DFT results

At the r²SCAN + harmonic transition-state theory level, Cl migration by the interstitial mechanism in RuSi (space group Pm-3m) (under 1 bar of Cl2, as if the solution stayed dilute and no compound formed) (remark: not checked against measurements; the small cell strains the interstitial, raising its energy; the small cell strains the saddle, raising its energy) shows a base-10 logarithm of the permeability in atoms per meter per second at 100 °C of -113.2, a base-10 logarithm of the permeability in atoms per meter per second at 400 °C of -54.9 and a base-10 logarithm of the permeability in atoms per meter per second at 800 °C of -27.8. According to RPBE + harmonic transition-state theory on rescaled r²SCAN geometries and vibrations, O migration by the interstitial mechanism in W (space group Pm-3n) (under 1 bar of O2, as if the solution stayed dilute and no compound formed) (remark: the same calculation in r2SCAN missed its lab check on diffusivities) has a base-10 logarithm of the permeability in atoms per meter per second at 100 °C of 0.7, a base-10 logarithm of the permeability in atoms per meter per second at 400 °C of 8.2 and a base-10 logarithm of the permeability in atoms per meter per second at 800 °C of 11.7. According to RPBE + harmonic transition-state theory on rescaled r²SCAN geometries and vibrations, F interstitial migration in Cu (space group Fm-3m) (p(HF) = p(H2) = 1 bar, assuming a dilute solution and no compound formation) (remark: not checked against measurements) has a base-10 logarithm of the permeability in atoms per meter per second at 100 °C of -25.7, a base-10 logarithm of the permeability in atoms per meter per second at 400 °C of -6.3 and a base-10 logarithm of the permeability in atoms per meter per second at 800 °C of 2.8. At the r²SCAN+rVV10 + harmonic transition-state theory on rescaled r²SCAN geometries and vibrations level, B interstitial migration in Ir (space group Fm-3m) (p(B2H6) = p(H2) = 1 bar, assuming a dilute solution and no compound formation) (remark: the same calculation in r2SCAN missed its lab check on diffusivities) shows a base-10 logarithm of the permeability in atoms per meter per second at 100 °C of -16.1. At the PBEsol + harmonic transition-state theory on rescaled r²SCAN geometries and vibrations level, F interstitial migration in Ta2N (space group P-31m) (fastest direction, in the (001) plane, at 1 bar F2, assuming a dilute solution and no compound formation) (remark: not checked against measurements; reaching this path from the most stable site may cost more) shows a base-10 logarithm of the permeability in atoms per meter per second at 100 °C of 6.8, a base-10 logarithm of the permeability in atoms per meter per second at 400 °C of 11.6 and a base-10 logarithm of the permeability in atoms per meter per second at 800 °C of 13.8. According to r²SCAN+rVV10 + harmonic transition-state theory on rescaled r²SCAN geometries and vibrations, O interstitial migration in WC (space group P-6m2) (fastest diffusion direction [001], 1 bar O2, dilute limit assumed, compound formation neglected) (remark: not checked against measurements; a lower path may have been missed) has a base-10 logarithm of the permeability in atoms per meter per second at 100 °C of -47.4, a base-10 logarithm of the permeability in atoms per meter per second at 400 °C of -18.2 and a base-10 logarithm of the permeability in atoms per meter per second at 800 °C of -4.6. At the r²SCAN + harmonic transition-state theory level, O interstitial migration in RhSi (space group Pnma) (along [010], the fastest diffusion direction, p(H2O) = p(H2) = 1 bar, assuming a dilute solution and no compound formation) (remark: not checked against measurements; rough, as the barrier is comparable to kT) shows a base-10 logarithm of the permeability in atoms per meter per second at 100 °C of -16.0, a base-10 logarithm of the permeability in atoms per meter per second at 400 °C of 0.0 and a base-10 logarithm of the permeability in atoms per meter per second at 800 °C of 7.7. According to r²SCAN + harmonic transition-state theory, O interstitial migration in RhAl (space group Pm-3m) (p(H2O) = p(H2) = 1 bar, assuming a dilute solution and no compound formation) (remark: not checked against measurements) has a base-10 logarithm of the permeability in atoms per meter per second at 100 °C of -19.6, a base-10 logarithm of the permeability in atoms per meter per second at 400 °C of -1.6 and a base-10 logarithm of the permeability in atoms per meter per second at 800 °C of 6.8. According to r²SCAN+rVV10 + harmonic transition-state theory on rescaled r²SCAN geometries and vibrations, O interstitial migration in Ta (space group Im-3m) (p(H2O) = p(H2) = 1 bar, assuming a dilute solution and no compound formation) (remark: the same calculation in r2SCAN missed its lab check on diffusivities; beyond the dilute limit, so only a formal value) has a base-10 logarithm of the permeability in atoms per meter per second at 100 °C of 32.6, a base-10 logarithm of the permeability in atoms per meter per second at 400 °C of 27.1 and a base-10 logarithm of the permeability in atoms per meter per second at 800 °C of 24.8. At the PBEsol + harmonic transition-state theory on rescaled r²SCAN geometries and vibrations level, F interstitial migration in Ni3Al (space group Pm-3m) (F2 pressure of 1 bar, dilute limit assumed, compound phases excluded) (remark: not checked against measurements; run without spin, though r2SCAN would give the crystal moments) shows a base-10 logarithm of the permeability in atoms per meter per second at 100 °C of -1.2, a base-10 logarithm of the permeability in atoms per meter per second at 400 °C of 7.3 and a base-10 logarithm of the permeability in atoms per meter per second at 800 °C of 11.3. At the PBEsol + harmonic transition-state theory on rescaled r²SCAN geometries and vibrations level, B interstitial migration in TiAl3 (space group I4/mmm) (fast-diffusion direction, which lies in the (001) plane, B2H6/H2 atmosphere at 1 bar per gas, dilute-limit model excluding compound formation) (remark: not checked against measurements; beyond the dilute limit, so only a formal value) shows a base-10 logarithm of the permeability in atoms per meter per second at 400 °C of 11.7 and a base-10 logarithm of the permeability in atoms per meter per second at 800 °C of 17.7. According to r²SCAN + harmonic transition-state theory, P interstitial migration in Al3Sc (space group Pm-3m) (P2 pressure of 1 bar, dilute limit assumed, compound phases excluded) (remark: not checked against measurements) has a base-10 logarithm of the permeability in atoms per meter per second at 100 °C of -20.3, a base-10 logarithm of the permeability in atoms per meter per second at 400 °C of -3.3 and a base-10 logarithm of the permeability in atoms per meter per second at 800 °C of 4.6. According to r²SCAN+rVV10 + harmonic transition-state theory on rescaled r²SCAN geometries and vibrations, C interstitial migration in OsAl (space group Pm-3m) (p(CH4) = p(H2) = 1 bar, assuming a dilute solution and no compound formation) (remark: not checked against measurements) has a base-10 logarithm of the permeability in atoms per meter per second at 100 °C of -29.3, a base-10 logarithm of the permeability in atoms per meter per second at 400 °C of -3.9 and a base-10 logarithm of the permeability in atoms per meter per second at 800 °C of 8.2. At the r²SCAN+rVV10 + harmonic transition-state theory on rescaled r²SCAN geometries and vibrations level, Cl interstitial migration in ScAl (space group Pm-3m) (p(HCl) = p(H2) = 1 bar, assuming a dilute solution and no compound formation) (remark: not checked against measurements) shows a base-10 logarithm of the permeability in atoms per meter per second at 100 °C of -24.5, a base-10 logarithm of the permeability in atoms per meter per second at 400 °C of -5.8 and a base-10 logarithm of the permeability in atoms per meter per second at 800 °C of 3.0. At the RPBE + harmonic transition-state theory on rescaled r²SCAN geometries and vibrations level, B interstitial migration in NiSi (space group Pnma) (along [100], the fastest diffusion direction, p(B2H6) = p(H2) = 1 bar, assuming a dilute solution and no compound formation) (remark: not checked against measurements; a lower path may have been missed) shows a base-10 logarithm of the permeability in atoms per meter per second at 100 °C of -9.0, a base-10 logarithm of the permeability in atoms per meter per second at 400 °C of 7.5 and a base-10 logarithm of the permeability in atoms per meter per second at 800 °C of 15.2. At the r²SCAN+rVV10 + harmonic transition-state theory on rescaled r²SCAN geometries and vibrations level, F interstitial migration in Rh (space group Fm-3m) (p(HF) = p(H2) = 1 bar, assuming a dilute solution and no compound formation) (remark: not checked against measurements) shows a base-10 logarithm of the permeability in atoms per meter per second at 100 °C of -66.8, a base-10 logarithm of the permeability in atoms per meter per second at 400 °C of -29.3 and a base-10 logarithm of the permeability in atoms per meter per second at 800 °C of -11.8. According to r²SCAN+rVV10 + harmonic transition-state theory on rescaled r²SCAN geometries and vibrations, Cl interstitial migration in NiAl (space group Pm-3m) (Cl2 pressure of 1 bar, dilute limit assumed, compound phases excluded) (remark: not checked against measurements; the small cell strains the interstitial, raising its energy; the small cell strains the saddle, raising its energy) has a base-10 logarithm of the permeability in atoms per meter per second at 100 °C of -62.5, a base-10 logarithm of the permeability in atoms per meter per second at 400 °C of -26.7 and a base-10 logarithm of the permeability in atoms per meter per second at 800 °C of -10.1. At the PBEsol + harmonic transition-state theory on rescaled RPBE geometries and vibrations level, N interstitial migration in Co (space group Fm-3m) (ferromagnetic host, exposed to NH3 and H2 at 1 bar each, treated as a dilute solid solution with no compound precipitation) (remark: the same calculation in RPBE missed its lab check on diffusivities) shows a base-10 logarithm of the permeability in atoms per meter per second at 100 °C of -7.3 and a base-10 logarithm of the permeability in atoms per meter per second at 400 °C of 6.7. At the r²SCAN + harmonic transition-state theory level, N interstitial migration in Hf (space group P63/mmc) (along the fastest axis, almost isotropic, NH3 and H2 partial pressures of 1 bar each, dilute-solution approximation, compound formation neglected) (remark: this method missed its lab check on diffusivities; beyond the dilute limit, so only a formal value) shows a base-10 logarithm of the permeability in atoms per meter per second at 100 °C of 35.3, a base-10 logarithm of the permeability in atoms per meter per second at 400 °C of 30.3 and a base-10 logarithm of the permeability in atoms per meter per second at 800 °C of 28.1. At the PBEsol + harmonic transition-state theory on rescaled r²SCAN geometries and vibrations level, N interstitial migration in Pd (space group Fm-3m) (N2 pressure of 1 bar, dilute limit assumed, compound phases excluded) (remark: the same calculation in r2SCAN missed its lab check on diffusivities; run without spin, though r2SCAN would give the crystal moments) shows a base-10 logarithm of the permeability in atoms per meter per second at 100 °C of -11.5, a base-10 logarithm of the permeability in atoms per meter per second at 400 °C of 1.8 and a base-10 logarithm of the permeability in atoms per meter per second at 800 °C of 8.0. At the RPBE + harmonic transition-state theory on rescaled r²SCAN geometries and vibrations level, Br interstitial migration in Mo (space group Im-3m) (p(HBr) = p(H2) = 1 bar, assuming a dilute solution and no compound formation) (remark: not checked against measurements; the small cell strains the interstitial, raising its energy; the small cell strains the saddle, raising its energy; rough, as the barrier is comparable to kT) shows a base-10 logarithm of the permeability in atoms per meter per second at 100 °C of -105.9, a base-10 logarithm of the permeability in atoms per meter per second at 400 °C of -51.4 and a base-10 logarithm of the permeability in atoms per meter per second at 800 °C of -26.1. According to r²SCAN+rVV10 + harmonic transition-state theory on rescaled r²SCAN geometries and vibrations, H interstitial migration in Ni2Al3 (space group P-3m1) (quantum tunneling not included, direction of highest diffusivity, approximately isotropic, H2 pressure of 1 bar, extrapolated from the dilute limit neglecting compound formation) (remark: not checked against measurements) has a base-10 logarithm of the permeability in atoms per meter per second at 100 °C of 6.3, a base-10 logarithm of the permeability in atoms per meter per second at 400 °C of 12.2 and a base-10 logarithm of the permeability in atoms per meter per second at 800 °C of 15.0. According to RPBE + harmonic transition-state theory on rescaled r²SCAN geometries and vibrations, H interstitial migration in NbN (space group P-6m2) (without tunneling correction, parallel to [001] (fastest direction), H2 pressure of 1 bar, dilute-solution approximation, ignoring compound precipitation) (remark: not checked against measurements) has a base-10 logarithm of the permeability in atoms per meter per second at 100 °C of -9.9, a base-10 logarithm of the permeability in atoms per meter per second at 400 °C of 3.3 and a base-10 logarithm of the permeability in atoms per meter per second at 800 °C of 9.5. At the PBEsol + harmonic transition-state theory on rescaled r²SCAN geometries and vibrations level, F interstitial migration in RuAl (space group Pm-3m) (p(HF) = p(H2) = 1 bar, assuming a dilute solution and no compound formation) (remark: not checked against measurements; rough, as the barrier is comparable to kT) shows a base-10 logarithm of the permeability in atoms per meter per second at 100 °C of -36.9, a base-10 logarithm of the permeability in atoms per meter per second at 400 °C of -12.6 and a base-10 logarithm of the permeability in atoms per meter per second at 800 °C of -1.2. According to r²SCAN + harmonic transition-state theory, H interstitial migration in VN (space group P-6m2) (without tunneling correction, parallel to [001] (fastest direction), H2 pressure of 1 bar, dilute-solution approximation, ignoring compound precipitation) (remark: not checked against measurements) has a base-10 logarithm of the permeability in atoms per meter per second at 100 °C of -5.6, a base-10 logarithm of the permeability in atoms per meter per second at 400 °C of 5.7 and a base-10 logarithm of the permeability in atoms per meter per second at 800 °C of 11.0. According to r²SCAN+rVV10 + harmonic transition-state theory on rescaled r²SCAN geometries and vibrations, He interstitial migration in TaN (space group P-6m2) (maximum over directions, along [001], 1 bar of helium, treated as a dilute solid solution with no compound phases) (remark: not checked against measurements) has a base-10 logarithm of the permeability in atoms per meter per second at 100 °C of -68.7, a base-10 logarithm of the permeability in atoms per meter per second at 400 °C of -31.0 and a base-10 logarithm of the permeability in atoms per meter per second at 800 °C of -13.5. According to r²SCAN+rVV10 + harmonic transition-state theory on rescaled r²SCAN geometries and vibrations, N interstitial migration in V (space group Im-3m) (N2 pressure of 1 bar, dilute limit assumed, compound phases excluded) (remark: the same calculation in r2SCAN missed its lab check on diffusivities; run without spin, though r2SCAN would give the crystal moments; beyond the dilute limit, so only a formal value) has a base-10 logarithm of the permeability in atoms per meter per second at 100 °C of 43.8, a base-10 logarithm of the permeability in atoms per meter per second at 400 °C of 32.3 and a base-10 logarithm of the permeability in atoms per meter per second at 800 °C of 27.1. According to PBEsol + harmonic transition-state theory on rescaled r²SCAN geometries and vibrations, B interstitial migration in Ru (space group P63/mmc) (along [001], the fastest diffusion direction, p(B2H6) = p(H2) = 1 bar, assuming a dilute solution and no compound formation) (remark: the same calculation in r2SCAN missed its lab check on diffusivities) has a base-10 logarithm of the permeability in atoms per meter per second at 100 °C of -8.9. At the RPBE + harmonic transition-state theory on rescaled r²SCAN geometries and vibrations level, Cl migration by the interstitial mechanism in IrAl (space group Pm-3m) (under 1 bar each of HCl and H2, as if the solution stayed dilute and no compound formed) (remark: not checked against measurements; the real crystal is probably full of vacancies, unlike this ideal one; the small cell strains the interstitial, raising its energy; the small cell strains the saddle, raising its energy) shows a base-10 logarithm of the permeability in atoms per meter per second at 100 °C of -110.1, a base-10 logarithm of the permeability in atoms per meter per second at 400 °C of -53.4 and a base-10 logarithm of the permeability in atoms per meter per second at 800 °C of -27.0.